Relaxed structures from a DFT study of these cases:
- C on Si's site with added F near the interface of SiO2 on the polar faces of 4H-SiC
- C on Si's site near the interface of SiO2 on the polar faces of 4H-SiC

They can include metastable forms and reference structures, such as a clean host or a free molecule. Learned potentials proposed many of the starting structures, and made any amorphous part.

A periodic cell (C92FH8O63Si119, charge +2, net moment 1 μB), relaxed in r2SCAN:
283
Lattice="11.0972 0 0 -0.4268 11.089 0 -0.8096 0.6209 25.9901" pbc="T T T"
C 4.077 4.65 0.496
C 4.943 1.653 0.642
C 3.189 7.639 0.611
C 10.87 0.127 0.746
C 7.981 1.054 0.719
C 0.992 5.315 0.713
C 6.176 6.878 0.684
C 8.296 9.04 0.685
C 2.335 10.574 0.747
C 1.904 2.396 0.751
C 10.034 3.065 0.771
C 7.053 3.905 0.761
C 9.205 6.081 0.802
C 0.205 8.302 0.789
C 5.321 9.832 0.772
Si 3.641 2.917 1.219
Si 2.774 5.869 1.15
Si 7.055 10.335 1.242
Si 6.614 2.189 1.321
Si 5.756 5.145 1.27
Si 7.874 7.335 1.327
Si 4.896 8.099 1.308
Si 1.917 8.832 1.323
Si 4.049 11.058 1.343
Si 1.477 0.675 1.36
Si 0.625 3.594 1.365
Si 8.76 4.33 1.367
Si -0.203 6.599 1.416
Si 10.005 9.514 1.351
Si 9.655 1.379 1.472
C 2.775 5.86 3.12
C 6.618 2.166 3.218
C 3.638 2.916 3.157
C 8.761 4.37 3.247
C 5.751 5.126 3.183
C 7.902 7.333 3.219
C 4.901 8.086 3.205
C 1.93 8.819 3.223
C 10.03 9.536 3.242
C 7.06 10.326 3.176
C 4.055 11.05 3.233
C 1.492 0.683 3.252
C 9.628 1.405 3.315
C 0.645 3.626 3.255
C -0.192 6.585 3.277
Si 6.195 0.445 3.828
Si 3.206 1.197 3.835
Si 5.332 3.399 3.816
Si 2.364 4.147 3.81
Si 7.464 5.606 3.826
Si 4.472 6.356 3.803
Si 1.524 7.088 3.837
Si 6.617 8.584 3.804
Si 3.63 9.32 3.843
Si 0.236 1.913 3.901
Si 8.322 2.647 3.864
Si 10.47 4.859 3.872
Si 9.613 7.819 3.858
Si 0.648 10.04 3.862
Si 8.758 10.767 3.865
C 6.196 0.431 5.735
C 5.335 3.389 5.726
C 2.371 4.153 5.743
C 7.47 5.606 5.726
C 4.482 6.359 5.73
C 1.526 7.092 5.75
C 9.624 7.824 5.747
C 6.62 8.578 5.72
C 3.207 1.194 5.755
C 0.231 1.917 5.788
C 8.321 2.645 5.757
C 10.47 4.866 5.762
C 3.636 9.318 5.76
C 0.659 10.043 5.776
C 8.765 10.773 5.756
Si 6.609 2.153 6.349
Si 5.758 5.113 6.326
Si 7.91 7.337 6.314
Si 4.914 8.079 6.34
Si 7.061 10.297 6.329
Si 4.057 11.049 6.347
Si 1.506 0.686 6.391
Si 9.609 1.416 6.361
Si 3.637 2.915 6.373
Si 0.666 3.65 6.372
Si 8.754 4.374 6.351
Si 2.792 5.873 6.392
Si -0.184 6.595 6.354
Si 1.939 8.808 6.395
Si 10.047 9.545 6.373
C 9.607 1.413 8.246
C 8.755 4.369 8.241
C 5.751 5.109 8.212
C -0.174 6.602 8.241
C 7.92 7.343 8.189
C 7.069 10.305 8.242
C 1.507 0.691 8.298
C 6.599 2.136 8.251
C 3.635 2.908 8.292
C 0.671 3.654 8.263
C 2.798 5.888 8.322
C 4.938 8.086 8.312
C 1.95 8.809 8.32
C 10.046 9.553 8.27
C 4.058 11.038 8.292
Si 5.372 9.825 8.692
Si 10.064 3.128 8.845
Si 7.018 3.866 8.823
Si 9.209 6.119 8.807
Si 6.243 6.811 8.791
Si 7.908 0.95 8.883
Si 4.9 1.679 8.927
Si 1.927 2.427 8.925
Si 4.058 4.634 8.921
Si 1.083 5.372 8.921
Si 0.224 8.315 8.905
Si 8.338 9.049 8.854
Si 2.345 10.541 8.916
Si -0.643 11.285 8.895
Si 3.241 7.604 9.013
F 5.54 10.084 10.521
C 6.345 6.703 10.649
C 10.056 3.11 10.714
C 6.996 3.822 10.681
C 9.224 6.109 10.659
C 7.889 0.935 10.808
C 1.904 2.438 10.844
C 4.048 4.651 10.84
C 1.065 5.361 10.836
C 0.184 8.315 10.805
C 8.291 9.041 10.757
C 2.314 10.539 10.824
C -0.676 11.29 10.797
C 4.874 1.671 10.882
C 3.183 7.627 11.016
Si 8.74 4.362 11.107
Si 1.426 0.726 11.44
Si 5.794 5.053 11.394
Si -0.24 6.57 11.417
Si 7.967 7.273 11.369
C 5.61 7.621 11.397
Si 10.013 9.561 11.402
Si 7.174 10.325 11.445
Si 9.593 1.458 11.464
Si 6.613 2.171 11.472
Si 3.572 2.963 11.535
Si 0.593 3.651 11.477
Si 2.745 5.857 11.52
Si 1.841 8.83 11.502
Si 3.759 11.243 11.642
C 4.447 7.917 11.913
C 8.702 4.358 12.832
C 7.849 7.282 13.249
C 1.419 0.713 13.293
C 5.773 5.131 13.274
C -0.335 6.56 13.317
C 9.946 9.585 13.268
C 6.912 10.286 13.256
C 9.531 1.468 13.441
C 6.581 2.206 13.394
C 0.516 3.648 13.428
C 2.714 5.868 13.41
C 1.779 8.845 13.364
C 3.948 11.025 13.449
C 3.54 2.961 13.495
C 4.679 8.1 13.472
Si 7.597 5.46 13.806
Si 8.317 2.909 13.905
Si 10.15 4.819 13.873
Si 9.528 7.835 13.858
Si 6.542 8.515 13.88
Si 0.524 10.088 13.937
Si 8.658 10.792 13.927
Si 6.119 0.47 13.982
Si 3.078 1.217 14.025
Si 0.165 1.908 14.029
Si 5.313 3.457 13.992
Si 4.466 6.31 13.98
Si 1.353 7.095 13.952
Si 2.181 4.221 14.098
Si 3.413 9.27 14.156
C 8.675 4.436 15.163
H 1.188 7.162 15.397
O 9.426 7.967 15.478
O 6.859 8.564 15.513
O 8.584 10.52 15.539
O 6.03 0.424 15.585
O 2.891 1.05 15.636
O 5.489 3.659 15.613
O 4.753 6.179 15.588
O 0.557 10.269 15.574
O 0.385 1.714 15.68
O 1.919 4.495 15.702
O 3.203 9.034 15.758
Si 8.337 9.004 16.119
H 8.647 4.477 16.249
Si 1.457 0.583 16.283
Si 5.146 4.935 16.569
Si 2.341 5.147 17.146
O 2.376 6.765 17.118
Si 6.184 0.738 17.168
H 10.384 1.882 17.151
Si 2.997 8.265 17.203
O 7.416 1.769 17.315
O 3.826 4.577 17.421
O 4.846 1.457 17.741
O 6.232 5.313 17.688
O 8.604 8.959 17.679
O 4.478 8.172 17.817
O 1.615 0.443 17.867
O 6.019 10.384 17.865
O 9.976 1.555 17.962
O 2.015 9.113 18.157
Si 8.559 2.169 18.398
O 1.452 4.587 18.366
O 8.668 3.794 18.501
O 8.892 6.502 18.698
Si 5.511 9.064 18.676
Si 8.315 7.999 18.954
Si 1.42 10.363 19.006
Si 4.526 2.219 19.149
O 6.704 8.06 19.094
O 2.966 2.61 19.276
Si 5.856 5.044 19.293
O 5.471 3.482 19.396
Si 8.673 5.091 19.485
Si 1.856 3.7 19.685
O -0.012 10.077 19.663
O 8.115 1.464 19.782
H 4.795 5.922 19.773
O 4.768 9.565 19.998
O 0.508 2.986 20.226
O 7.207 5.231 20.162
O 2.443 10.712 20.227
O 4.942 1.167 20.291
O 8.993 8.628 20.26
O 9.798 4.884 20.616
Si 4.007 10.788 20.706
Si 10.031 9.722 20.834
O 2.422 4.652 20.895
Si 8.628 1.198 21.289
Si -0.541 3.623 21.303
O 9.201 11.011 21.343
O 9.477 2.513 21.729
O 1.058 6.727 21.744
O -0.264 9.044 22.066
O 7.314 0.967 22.218
Si 1.637 5.272 22.18
O 4.49 10.692 22.247
O 0.383 4.256 22.5
Si 0.195 7.665 22.744
Si 5.607 11.536 23.081
O 9.975 6.813 23.193
O 2.522 5.536 23.513
O 5.225 1.581 23.864
O 1.146 7.955 24.032
O 8.845 4.48 24.093
O 4.107 3.719 24.213
O 9.796 2.052 24.304
O 5.09 6.001 24.301
O 3.952 8.196 24.254
O 6.7 8.252 24.266
O 2.417 10.14 24.33
O 8.719 10.395 24.319
O 6.163 10.655 24.305
O 0.014 11.235 24.322
O 2.616 1.61 24.365
Si 9.61 5.893 24.459
Si 3.684 5.197 24.591
Si 4.07 2.228 24.748
Si 2.456 8.58 24.744
Si 5.338 7.526 24.799
Si 7.332 9.681 24.816
Si 1.512 11.333 24.889
Si 9.65 11.64 24.866
Si 8.822 3.137 25.027
O 7.474 2.149 25.314
O -0.072 5.676 25.276
O 8.578 6.788 25.348
H 1.014 3.028 25.645
H 6.273 4.517 25.655
H -0.619 8.874 25.683
H 4.476 10.465 25.669

A periodic cell (C92FH8O63Si119, charge +1, net moment 2 μB), relaxed in r2SCAN:
283
Lattice="11.0972 0 0 -0.4268 11.089 0 -0.8096 0.6209 25.9901" pbc="T T T"
C 4.056 4.644 0.475
C 4.922 1.646 0.618
C 3.167 7.633 0.601
C 10.844 0.117 0.734
C 7.955 1.047 0.702
C 1.878 2.389 0.729
C 7.03 3.895 0.742
C 0.965 5.307 0.696
C 6.155 6.87 0.668
C 8.273 9.031 0.674
C 2.31 10.566 0.727
C 10.007 3.057 0.755
C 9.177 6.071 0.788
C 0.177 8.293 0.771
C 5.298 9.824 0.75
Si 2.746 5.86 1.133
Si 3.618 2.908 1.199
Si 7.029 10.328 1.231
Si 1.451 0.667 1.344
Si 6.59 2.182 1.309
Si 5.736 5.135 1.254
Si 7.85 7.325 1.319
Si 4.874 8.092 1.295
Si 1.889 8.824 1.307
Si 9.978 9.504 1.343
Si 4.026 11.051 1.324
Si 0.598 3.585 1.351
Si 8.733 4.321 1.359
Si -0.231 6.59 1.403
Si 9.627 1.371 1.462
C 3.612 2.905 3.129
C 2.74 5.847 3.09
C 1.46 0.674 3.229
C 6.591 2.157 3.201
C 0.611 3.614 3.235
C 8.731 4.361 3.237
C 5.726 5.113 3.157
C 7.873 7.323 3.203
C 4.873 8.076 3.181
C 1.896 8.811 3.199
C 9.996 9.526 3.229
C 7.032 10.319 3.157
C 4.029 11.044 3.206
C 9.597 1.396 3.301
C -0.228 6.577 3.261
Si 6.167 0.437 3.818
Si 3.175 1.187 3.814
Si 5.304 3.388 3.802
Si 2.333 4.129 3.784
Si 7.433 5.599 3.819
Si 4.441 6.337 3.77
Si 1.49 7.078 3.817
Si 6.59 8.577 3.79
Si 3.598 9.314 3.817
Si 0.612 10.032 3.848
Si 0.204 1.901 3.891
Si 8.293 2.638 3.86
Si 10.439 4.85 3.863
Si 9.578 7.811 3.856
Si 8.726 10.758 3.86
C 6.168 0.426 5.717
C 3.172 1.182 5.719
C 5.307 3.376 5.709
C 2.334 4.125 5.702
C 7.436 5.602 5.718
C 4.443 6.329 5.668
C 1.486 7.08 5.722
C 9.581 7.816 5.746
C 6.589 8.572 5.691
C 3.599 9.311 5.713
C 8.73 10.765 5.745
C 0.196 1.903 5.775
C 8.292 2.639 5.752
C 10.437 4.857 5.751
C 0.615 10.036 5.753
Si 6.581 2.142 6.35
Si 3.606 2.896 6.35
Si 5.721 5.105 6.311
Si 2.755 5.841 6.335
Si 7.861 7.337 6.325
Si 4.875 8.055 6.276
Si 7.02 10.288 6.336
Si 4.028 11.039 6.327
Si 1.478 0.674 6.377
Si 9.575 1.403 6.363
Si 0.634 3.635 6.356
Si 8.722 4.372 6.351
Si -0.223 6.587 6.35
Si 1.904 8.806 6.354
Si 10.006 9.539 6.377
C 4.869 8.024 8.149
C 0.638 3.637 8.244
C 8.724 4.377 8.241
C 5.717 5.101 8.195
C 2.748 5.836 8.236
C -0.222 6.598 8.24
C 7.851 7.351 8.212
C 7.031 10.3 8.234
C 4.023 11.044 8.23
C 1.483 0.675 8.284
C 9.575 1.404 8.251
C 6.58 2.133 8.254
C 3.609 2.887 8.264
C 1.911 8.809 8.26
C 10.004 9.545 8.282
Si 5.299 9.752 8.664
Si 10.033 3.127 8.838
Si 6.987 3.872 8.82
Si 9.145 6.141 8.82
Si 6.145 6.824 8.801
Si 3.193 7.556 8.842
Si 7.874 0.926 8.898
Si 4.878 1.66 8.915
Si 1.906 2.413 8.905
Si 4.026 4.613 8.883
Si 1.045 5.359 8.888
Si 0.205 8.315 8.89
Si 8.277 9.064 8.883
Si 2.35 10.532 8.892
Si -0.662 11.279 8.894
C 10.045 3.139 10.709
C 6.978 3.88 10.684
C 9.106 6.186 10.683
C 6.037 6.842 10.679
C 3.307 7.531 10.739
C 7.892 0.962 10.84
C 1.903 2.43 10.823
C 4.023 4.619 10.808
C 1.037 5.374 10.809
C 0.242 8.323 10.796
C 8.24 9.088 10.809
C 2.399 10.535 10.809
C -0.656 11.297 10.798
C 4.88 1.695 10.876
Si 8.719 4.403 11.108
F 5.419 10.279 11.235
C 4.782 7.57 11.256
Si 1.482 0.704 11.417
Si 5.744 5.108 11.383
Si 2.762 5.854 11.44
Si -0.275 6.598 11.398
Si 7.771 7.35 11.414
Si 1.997 8.798 11.433
Si 10.035 9.568 11.405
Si 9.614 1.477 11.461
Si 6.613 2.215 11.465
Si 3.583 2.945 11.501
Si 0.601 3.657 11.453
Si 7.179 10.391 11.583
Si 3.929 11.178 11.614
C 5.032 8.05 12.446
C 8.733 4.391 12.835
C 1.485 0.723 13.276
C 5.805 5.152 13.289
C -0.286 6.58 13.302
C 7.871 7.328 13.339
C 1.914 8.837 13.32
C 10.024 9.6 13.272
C 9.597 1.504 13.444
C 6.624 2.231 13.395
C 0.569 3.676 13.412
C 2.793 5.921 13.355
C 7.047 10.337 13.426
C 3.579 2.978 13.472
C 4.01 11.052 13.476
Si 7.633 5.483 13.829
Si 8.364 2.933 13.901
Si 10.195 4.841 13.861
Si 1.425 7.112 13.912
Si 9.602 7.857 13.87
C 4.917 8.162 13.853
Si 0.626 10.088 13.892
Si 6.178 0.506 14.031
Si 3.145 1.229 14.016
Si 0.236 1.928 14.013
Si 5.347 3.466 13.98
Si 4.539 6.321 14.037
Si 8.781 10.839 13.994
Si 2.245 4.257 14.053
Si 6.718 8.593 14.156
Si 3.493 9.319 14.227
C 8.725 4.449 15.167
H 1.278 7.17 15.362
O 9.62 8.006 15.502
O 0.657 10.264 15.534
O 6.05 0.492 15.634
O 2.941 1.092 15.637
O 5.516 3.602 15.615
O 4.738 6.086 15.646
O 8.845 10.591 15.62
O 0.434 1.707 15.67
O 1.992 4.531 15.666
O 7.118 8.653 15.753
O 3.163 9.1 15.817
Si 8.632 9.085 16.224
Si 1.518 0.58 16.261
H 8.71 4.483 16.253
Si 5.162 4.843 16.598
H 10.398 1.841 17.108
Si 2.385 5.134 17.134
O 2.449 6.753 17.145
Si 6.215 0.824 17.202
Si 3.021 8.274 17.23
O 7.455 1.847 17.334
O 3.841 4.502 17.46
O 6.255 5.225 17.712
O 4.886 1.555 17.781
O 4.527 8.232 17.8
O 8.904 9.025 17.785
O 1.227 11.491 17.85
O 6.058 10.478 17.91
O 10.019 1.581 17.959
O 2.015 9.058 18.217
O 1.46 4.571 18.333
Si 8.614 2.205 18.41
O 8.731 3.826 18.544
O 8.952 6.534 18.729
Si 5.573 9.116 18.651
Si 8.419 8.046 18.983
O 6.805 8.135 18.999
Si 1.44 10.346 19.015
Si 4.527 2.252 19.209
O 2.954 2.597 19.326
Si 5.871 5.062 19.324
O 5.433 3.527 19.543
Si 8.704 5.128 19.514
Si 1.846 3.712 19.674
O 0.011 10.1 19.705
O 8.161 1.483 19.784
H 4.84 6.003 19.751
O 4.835 9.56 20.003
O 0.491 3.015 20.223
O 7.231 5.271 20.173
O 2.482 10.693 20.223
O 4.96 1.162 20.308
O 9.015 8.632 20.351
O 9.807 4.927 20.667
Si 4.043 10.77 20.703
O 2.407 4.686 20.87
Si 10.058 9.748 20.881
Si 8.643 1.219 21.301
Si -0.537 3.647 21.321
O 9.227 11.042 21.372
O 9.476 2.542 21.743
O 1.035 6.741 21.741
O -0.239 9.075 22.114
O 7.318 0.977 22.213
Si 1.637 5.293 22.169
O 4.511 10.671 22.248
O 0.403 4.26 22.513
Si 0.179 7.666 22.759
Si 5.611 11.543 23.076
O 9.949 6.819 23.186
O 2.531 5.563 23.489
O 5.21 1.59 23.834
O 8.825 4.47 24.071
O 1.128 7.923 24.052
O 4.071 3.714 24.186
O 3.931 8.185 24.243
O 6.673 8.259 24.245
O 2.605 1.592 24.339
O 9.767 2.041 24.293
O 5.084 5.994 24.287
O 2.384 10.122 24.306
O 8.706 10.38 24.307
O 6.161 10.672 24.307
O -0.008 11.239 24.305
Si 9.578 5.887 24.445
Si 3.673 5.196 24.579
Si 4.051 2.224 24.728
Si 2.438 8.568 24.743
Si 5.32 7.521 24.788
Si 7.315 9.676 24.811
Si 1.491 11.323 24.872
Si 9.628 11.632 24.858
Si 8.795 3.131 25.015
O 7.445 2.147 25.296
O -0.106 5.668 25.259
O 8.535 6.769 25.33
H 0.984 3.022 25.624
H 6.258 4.504 25.637
H 4.454 10.455 25.648
H -0.654 8.866 25.666

A periodic cell (C92FH8O63Si119, charge +3), relaxed in HSE06:
283
Lattice="11.0972 0 0 -0.4268 11.089 0 -0.8096 0.6209 25.9901" pbc="T T T"
C 4.052 4.653 0.493
C 4.923 1.654 0.639
C 3.161 7.642 0.619
C 7.955 1.064 0.72
C 0.96 5.317 0.711
C 6.149 6.881 0.692
C 8.267 9.046 0.696
C 10.842 0.13 0.761
C 1.877 2.399 0.753
C 10.004 3.068 0.785
C 7.025 3.908 0.768
C 9.176 6.083 0.797
C 0.174 8.306 0.797
C 5.296 9.836 0.773
C 2.309 10.578 0.751
Si 2.742 5.869 1.144
Si 3.619 2.918 1.209
Si 7.028 10.345 1.241
Si 6.587 2.194 1.327
Si 5.728 5.147 1.267
Si 7.847 7.337 1.327
Si 4.868 8.102 1.305
Si 1.886 8.836 1.32
Si 4.024 11.063 1.336
Si 1.449 0.679 1.361
Si 0.596 3.597 1.367
Si 8.73 4.336 1.373
Si -0.234 6.601 1.419
Si 9.973 9.516 1.357
Si 9.626 1.383 1.482
C 3.611 2.917 3.148
C 2.739 5.859 3.11
C 6.588 2.171 3.224
C 5.721 5.127 3.181
C 7.87 7.335 3.221
C 4.869 8.089 3.202
C 1.893 8.822 3.219
C 9.992 9.537 3.25
C 7.028 10.332 3.176
C 4.026 11.056 3.227
C 1.458 0.685 3.251
C 9.594 1.407 3.326
C 0.609 3.626 3.256
C 8.727 4.375 3.256
C -0.23 6.588 3.281
Si 6.165 0.451 3.818
Si 3.172 1.201 3.818
Si 5.3 3.403 3.811
Si 2.331 4.141 3.791
Si 7.429 5.611 3.826
Si 4.437 6.353 3.78
Si 1.487 7.088 3.822
Si 6.588 8.589 3.788
Si 3.594 9.325 3.818
Si 0.203 1.914 3.898
Si 8.291 2.652 3.866
Si 10.437 4.861 3.87
Si 9.575 7.82 3.862
Si 0.609 10.044 3.852
Si 8.723 10.769 3.865
C 6.164 0.439 5.73
C 3.168 1.197 5.739
C 5.303 3.393 5.726
C 2.334 4.138 5.715
C 7.432 5.613 5.732
C 4.441 6.349 5.701
C 1.483 7.089 5.733
C 6.585 8.584 5.707
C 3.595 9.323 5.731
C 0.194 1.914 5.786
C 8.289 2.651 5.762
C 10.434 4.867 5.762
C 9.576 7.825 5.759
C 0.611 10.048 5.763
C 8.728 10.777 5.765
Si 6.58 2.163 6.347
Si 8.721 4.382 6.35
Si 5.722 5.12 6.32
Si 2.746 5.852 6.341
Si -0.227 6.594 6.347
Si 7.86 7.342 6.324
Si 4.873 8.072 6.264
Si 1.891 8.814 6.348
Si 7.024 10.303 6.307
Si 4.018 11.057 6.298
Si 1.47 0.685 6.377
Si 9.575 1.421 6.361
Si 3.604 2.914 6.355
Si 0.632 3.646 6.355
Si 10.006 9.544 6.375
C 9.573 1.412 8.25
C 0.638 3.645 8.246
C 8.722 4.383 8.245
C 5.711 5.124 8.216
C 2.747 5.849 8.248
C -0.225 6.602 8.241
C 7.848 7.356 8.22
C 4.873 8.076 8.219
C 1.48 0.684 8.286
C 6.576 2.149 8.253
C 3.607 2.898 8.271
C 1.898 8.817 8.259
C 10 9.553 8.281
C 7.02 10.31 8.269
C 4.024 11.053 8.263
Si 5.305 9.807 8.489
Si 10.034 3.134 8.833
Si 6.986 3.886 8.818
Si 9.148 6.14 8.812
Si 6.155 6.836 8.816
Si 3.165 7.57 8.835
Si 7.877 0.962 8.894
Si 4.883 1.69 8.917
Si 1.902 2.421 8.905
Si 4.021 4.621 8.89
Si 1.038 5.363 8.888
Si 0.192 8.316 8.883
Si 8.29 9.057 8.877
Si 2.325 10.533 8.885
Si -0.667 11.287 8.889
C 10.044 3.135 10.702
C 6.972 3.879 10.679
C 9.103 6.18 10.675
C 6.03 6.844 10.718
C 3.275 7.522 10.736
C 7.891 0.972 10.825
C 1.901 2.428 10.82
C 4.018 4.613 10.812
C 1.029 5.368 10.807
C 0.231 8.316 10.787
C 8.245 9.082 10.79
C 2.388 10.527 10.792
C -0.661 11.295 10.79
C 4.883 1.69 10.869
F 5.416 10.2 10.947
Si 8.718 4.395 11.092
C 4.739 7.537 11.22
Si 1.473 0.704 11.404
Si 5.737 5.082 11.39
Si 2.742 5.827 11.444
Si -0.279 6.59 11.394
Si 7.797 7.343 11.401
Si 1.963 8.8 11.419
Si 10.036 9.567 11.391
Si 9.617 1.478 11.459
Si 6.613 2.215 11.464
Si 3.576 2.936 11.506
Si 0.594 3.649 11.452
Si 7.188 10.397 11.526
Si 3.922 11.17 11.568
C 4.878 7.989 12.416
C 8.73 4.381 12.817
C 1.484 0.707 13.255
C 5.806 5.125 13.28
C -0.29 6.567 13.292
C 7.868 7.318 13.308
C 1.91 8.823 13.3
C 10.019 9.588 13.253
C 9.592 1.493 13.432
C 6.627 2.218 13.383
C 0.56 3.661 13.401
C 2.785 5.9 13.354
C 7.021 10.325 13.36
C 4.032 11.019 13.426
C 3.577 2.959 13.467
Si 10.19 4.827 13.848
Si 7.633 5.464 13.817
C 4.935 8.083 13.754
Si 8.364 2.926 13.889
Si 1.416 7.096 13.911
Si 9.601 7.847 13.855
Si 0.618 10.081 13.879
Si 6.181 0.501 14.016
Si 3.14 1.206 13.991
Si 0.237 1.912 14.005
Si 5.348 3.441 13.983
Si 4.526 6.241 14.047
Si 8.776 10.825 13.964
Si 2.23 4.232 14.058
Si 6.757 8.605 14.098
Si 3.474 9.331 14.185
C 8.722 4.442 15.143
H 1.268 7.174 15.358
O 9.58 7.987 15.477
O 0.66 10.24 15.512
O 6.052 0.471 15.609
O 2.956 1.021 15.6
O 0.459 1.688 15.646
O 5.525 3.6 15.603
O 4.766 6.078 15.639
O 8.794 10.556 15.577
O 1.974 4.52 15.655
O 7.073 8.633 15.69
O 3.24 9.009 15.748
Si 1.524 0.554 16.249
H 8.708 4.476 16.229
Si 8.589 9.058 16.203
Si 5.168 4.827 16.607
Si 2.376 5.116 17.132
O 2.449 6.734 17.103
Si 6.217 0.793 17.194
H 10.44 1.913 17.154
Si 3.037 8.241 17.213
O 7.47 1.793 17.32
O 3.832 4.485 17.426
O 6.247 5.215 17.716
O 4.894 1.536 17.76
O 4.523 8.209 17.804
O 8.854 8.985 17.752
O 1.228 11.473 17.83
O 6.038 10.436 17.877
O 10.024 1.574 17.951
O 2.016 9.063 18.137
O 1.464 4.563 18.332
Si 8.614 2.184 18.405
O 8.714 3.807 18.508
O 8.942 6.503 18.718
Si 5.571 9.091 18.661
Si 8.408 8.01 18.977
O 6.797 8.107 18.999
Si 1.443 10.321 18.994
Si 4.527 2.23 19.192
O 2.959 2.591 19.298
Si 5.873 5.036 19.335
O 5.436 3.5 19.517
Si 8.704 5.093 19.501
Si 1.856 3.699 19.676
O 0.02 10.062 19.68
O 8.167 1.471 19.779
H 4.838 5.971 19.766
O 4.846 9.544 20.008
O 0.508 2.993 20.214
O 7.237 5.237 20.169
O 2.492 10.649 20.192
O 4.948 1.137 20.285
O 9.025 8.61 20.32
O 9.808 4.876 20.643
Si 4.042 10.751 20.699
O 2.414 4.673 20.866
Si 10.066 9.72 20.862
Si 8.651 1.192 21.294
Si -0.525 3.613 21.313
O 9.224 11.008 21.344
O 9.502 2.499 21.743
O 1.044 6.72 21.754
O -0.235 9.047 22.095
O 7.323 0.958 22.204
Si 1.642 5.27 22.17
O 4.51 10.674 22.242
O 0.409 4.237 22.499
Si 0.19 7.653 22.762
Si 5.613 11.54 23.07
O 9.964 6.812 23.209
O 2.531 5.528 23.496
O 5.211 1.583 23.837
O 8.817 4.483 24.113
O 1.138 7.927 24.051
O 4.11 3.72 24.223
O 9.75 2.051 24.324
O 5.077 6.01 24.312
O 3.93 8.204 24.27
O 6.674 8.265 24.282
O 2.376 10.135 24.333
O 8.707 10.391 24.343
O 6.161 10.678 24.31
O -0.01 11.264 24.335
O 2.611 1.607 24.368
Si 9.581 5.895 24.47
Si 3.676 5.197 24.588
Si 4.065 2.225 24.737
Si 5.315 7.534 24.807
Si 2.434 8.581 24.753
Si 7.312 9.689 24.826
Si 1.49 11.341 24.891
Si 9.624 11.647 24.881
Si 8.786 3.141 25.044
O 7.438 2.163 25.341
O -0.111 5.674 25.297
O 8.551 6.786 25.361
H 0.984 3.029 25.648
H 6.248 4.519 25.664
H -0.657 8.88 25.692
H 4.455 10.467 25.67
